First-principles data

MgHg2S3 [Cmc21] was studied in PBEsol, where its K_0 equals 59 GPa.
Zr2PbGeS6Se2 [Cm] was studied in PET-OMat-S+D3(BJ) (machine-learned potential), where its K_0 equals 28 GPa.
Within PBEsol, In4Sn2SeS [I-4] is found to have a K_0 of 41 GPa.
Within PET-OMat-S (machine-learned potential), intermetallic RhPt2Zn [I-4m2] is found to have a K_0 of 206 GPa.
V3FeO6 [R3] was studied in PET-OMat-S (machine-learned potential), where its K_0 equals 172 GPa.
Ba4AsSe2F [P2/m] was studied in PET-MAD-S 1.6+D3(BJ) (machine-learned potential), where its K_0 equals 35 GPa.
Within PET-OMAD-S (machine-learned potential), titanium niobium molybdenum nitride (Ti2NbMoN2) [Imm2] is found to have a K_0 of 193 GPa.
Within PBEsol, In7P5As2 [R3m] is found to have a K_0 of 63 GPa.
Within PET-OMAD-S (machine-learned potential), intermetallic MgYAu2Hg2 [P-3m1] is found to have a K_0 of 85 GPa.
Within PET-OMat-S (machine-learned potential), BaSrH3Br [C2/m] is found to have a K_0 of 31 GPa.
ScZnGaO4 [Imma] was studied in PET-OMat-S (machine-learned potential), where its K_0 equals 153 GPa.
Within PBEsol, calcium silver arsenide (Ca2AgAs) [Fm-3m] is found to have a K_0 of 51 GPa.
Within PBEsol, K3Na3Sb2AsH3 [R3] is found to have a K_0 of 16 GPa.
lead silicide (Pb2Si3) [R-3m] was studied in LDA, where its K_0 equals 60 GPa.
Within vdW-DF, copper gallium chloride (CuGaCl4) [I-4] (remark: doubtful: it relaxed to a cell whose proportions differ from the given one's by over 8%) is found to have a K_0 of 13 GPa.
Within MACE-MPA-0 (machine-learned potential), intermetallic Ti3Ir2NiAl3 [P-62m] is found to have a K_0 of 147 GPa.